formula  symmetry  theory  DOS within ~0.4 eV of EF [states/eV per atom]  spin polarization near the Fermi level [%]  largest local spin magnetic moment μ_spin [Bohr magnetons]
AlFe3Hf2  P6_3/mmc, No. 194  AM05  0.691  1.23  1.405